[HSE06 hybrid DFT] Mn₂Ni₄PtPd (Pmmm), +2.25% biaxial strain in (001), no Poisson relaxation: density of states within about 0.2 eV of the Fermi level = 0.267 states/eV per atom, spin polarisation near the Fermi level = -25.95 %, largest spin moment on one atom = 4.319 μB, energy relative to the unstrained cell = 9.059 meV/atom, mean in-plane stress, positive in tension = 4.193 GPa